BaPo [Fm-3m], (110) surface, 12.5 Å film / sX-LDA / electron affinity 2.8 eV